DFT results

At the r²SCAN shifted to the HSE06 gap + spin-orbit coupling level, monoclinic RbTlBeCl4 (P2_1/m) shows a RI at 589 nm (almost normal to the bc plane) of 1.81, a principal refractive index at 589 nm (axis inclined 3° to c) of 1.82 and a refractive index along the b axis at 589 nm of 1.83.

At the r²SCAN shifted to the HSE06 gap + spin-orbit coupling level, monoclinic Sr4BiO(PO4)3 (P2_1/m) shows a direct absorption edge (α = 1 μm⁻¹) of 4.80 eV, a theoretical onset energy in excess of the band gap E_g of 0.00 eV, a direct absorption edge (α = 10 μm⁻¹) of 4.86 eV, an absorption coefficient at 589 nm from direct transitions of 0.00 per μm and a limiting efficiency of a 0.5-micrometre-thick solar cell based on the direct absorption spectrum of 0.0 %.

At the DFT-HSE06 level, CaNpZrO6 (P-31c) shows a theoretical band gap of 3.9 eV.

According to DFT-r2SCAN, tetragonal Ti2RuCu (P4/mmm) has an absorption cross section per particle volume (C_abs/V) for a small sphere immersed in water, 400 to 700 nm of 11 μm²/μm³ and an absorption cross section per particle volume (C_abs/V) for a small sphere immersed in water, 700 to 1350 nm of 5.2 μm²/μm³.

At the r²SCAN+U level, Mg2MnWO6 (R3) shows a compression modulus of 148 GPa.

According to DFT-r2SCAN, orthorhombic BaSrPd2Al4 (Amm2) has a (ρλ)_max (worst transport axis) of 24.9 ×10⁻¹⁶ Ω m².

At the DFT-r2SCAN level, LaRuPd2Al4 (R-3m) shows a lanthanum 5d density of states at the Fermi energy per eV per lanthanum atom of 0.95, a lanthanum 4f density of states at the Fermi energy per eV per lanthanum atom of 0.14, a ruthenium 4d density of states at the Fermi energy per eV per ruthenium atom of 0.51, a palladium 4d density of states at the Fermi energy per eV per palladium atom of 0.19 and an aluminum 3p density of states at the Fermi energy per eV per aluminum atom of 0.31.

According to DFT-r2SCAN, tetragonal Cs2CuH5 (I4mm) has an effective hole mass parallel to the ab plane of 1.4 m_e and a m*_h,∥c of 27 m_e.

According to DFT-HSE06, orthorhombic Na3CuH4 (Pmn2_1) has a theoretical E_g^dir of 3.22 eV and a theoretical band gap including spin-orbit coupling of 3.21 eV.

At the r²SCAN+U+rVV10 level, orthorhombic Rb2CrI2Cl2 (Cmce) shows a Cl-site V_zz of 10.5 ×10²¹ V/m², an electric field gradient asymmetry η at the chlorine nucleus of 0.24, a modulus of the chlorine nuclear quadrupole coupling e²Qq/h of 20.8 MHz and a highest zero-field quadrupole resonance frequency of the Cl nuclei of 10.5 MHz.

According to DFT-HSE06, triclinic C16H13IN2O (P-1) has a theoretical E_g^dir of 4.11 eV, a theoretical band gap including spin-orbit coupling of 4.05 eV and a theoretical SOC-corrected minimum direct gap of 4.08 eV.

At the DFT-r2SCAN level, tetragonal TiAlSb (I4/mmm) shows a modulus of the aluminum nuclear quadrupole coupling e²Qq/h of 3.91 MHz, a highest zero-field quadrupole resonance frequency of the Al nuclei of 1.17 MHz, a Sb-site V_zz of -12.2 ×10²¹ V/m², an electric field gradient asymmetry η at the antimony nucleus of 0.00, a modulus of the antimony nuclear quadrupole coupling e²Qq/h of 160 MHz and a highest zero-field quadrupole resonance frequency of the Sb nuclei of 48.1 MHz.